Computed values

At the ωB97M-V/SMD//B3LYP-D4 level, H3PO4-assisted hydrolysis of the Si–O bond in the SiO2 cluster model Si(OSiH3)2F-OSiH3 in aqueous solution (microsolvated by 3 extra waters, 1 mol/L etchant, associative route) (remark: this method missed its lab check) shows a relative electronic energy of the second intermediate (adduct, separated reactants set to zero) of -8.1 kJ mol⁻¹.